Q: What does r2SCAN+rVV10//rev-vdW-DF2 give for AlH(CH3)2 adsorbed on the Al-terminated (110) surface of γ-TiAl (remark: the same calculation in rev-vdW-DF2 missed its lab check on binding energies; the slab's lower magnetic state isn't used)?
A: The harmonic-oscillator adsorption free energy at 10 Pa, 200 °C is -0.46 eV, the harmonic-oscillator adsorption free energy at 10 Pa, 300 °C is -0.18 eV and the harmonic-oscillator adsorption free energy at 10 Pa, 400 °C is 0.09 eV.

Q: What does rev-vdW-DF2 give for Ir(acac)(CO)2 adsorbed on Si-terminated IrSi(011) (axes b < a < c) (acac: acetylacetonate) (remark: this method missed its lab check on binding energies)?
A: The harmonic-oscillator adsorption free energy at 10 Pa, 200 °C is -1.29 eV, the harmonic-oscillator adsorption free energy at 10 Pa, 300 °C is -0.98 eV and the harmonic-oscillator adsorption free energy at 10 Pa, 400 °C is -0.68 eV.

Task: estimate the optB88-vdW//rev-vdW-DF2 result for SiH2F2 adsorbed on Ru/Si-terminated CsCl-type RuSi(110) (remark: the same calculation in rev-vdW-DF2 missed its lab check on binding energies; some starts fell apart, so it may be short-lived).
Answer: harmonic-oscillator adsorption free energy at 10 Pa, 200 °C -0.20 eV, harmonic-oscillator adsorption free energy at 10 Pa, 300 °C 0.06 eV and harmonic-oscillator adsorption free energy at 10 Pa, 400 °C 0.31 eV

Q: What does optB88-vdW//rev-vdW-DF2 give for surface-bound SiCl3F on silicon-terminated CoSi2(111) (remark: the same calculation in rev-vdW-DF2 missed its lab check on binding energies)?
A: The harmonic-oscillator adsorption free energy at 10 Pa, 200 °C is 0.71 eV, the harmonic-oscillator adsorption free energy at 10 Pa, 300 °C is 0.95 eV and the harmonic-oscillator adsorption free energy at 10 Pa, 400 °C is 1.19 eV.

Task: estimate the RPBE//rev-vdW-DF2 result for AlH2F adsorbed on Al/Ni-terminated NiAl(110) (remark: the same calculation in rev-vdW-DF2 missed its lab check on binding energies).
Answer: harmonic-oscillator adsorption free energy at 10 Pa, 200 °C -0.12 eV, harmonic-oscillator adsorption free energy at 10 Pa, 300 °C 0.14 eV and harmonic-oscillator adsorption free energy at 10 Pa, 400 °C 0.40 eV

Task: estimate the r2SCAN+rVV10//rev-vdW-DF2 result for adsorbed BHI2 on Mo(110) (remark: the same calculation in rev-vdW-DF2 missed its lab check on binding energies; some starts fell apart, so it may be short-lived).
Answer: harmonic-oscillator adsorption free energy at 10 Pa, 200 °C -0.26 eV, harmonic-oscillator adsorption free energy at 10 Pa, 300 °C -0.01 eV and harmonic-oscillator adsorption free energy at 10 Pa, 400 °C 0.24 eV

Task: estimate the optB88-vdW//rev-vdW-DF2 result for SiH2I2* on Si-terminated HfSi(210) (cell axes b < c < a) (remark: the same calculation in rev-vdW-DF2 missed its lab check on binding energies; some starts fell apart, so it may be short-lived).
Answer: harmonic-oscillator adsorption free energy at 10 Pa, 200 °C -0.69 eV, harmonic-oscillator adsorption free energy at 10 Pa, 300 °C -0.42 eV and harmonic-oscillator adsorption free energy at 10 Pa, 400 °C -0.15 eV

Task: estimate the rev-vdW-DF2 result for Al(N(CH3)2)2(Me-amd)(ads) on Al3Sc(111) (Al/Sc termination) (Me-amd: N,N'-dimethylacetamidinate) (remark: this method missed its lab check on binding energies).
Answer: harmonic-oscillator adsorption free energy at 10 Pa, 200 °C -0.11 eV, harmonic-oscillator adsorption free energy at 10 Pa, 300 °C 0.24 eV and harmonic-oscillator adsorption free energy at 10 Pa, 400 °C 0.58 eV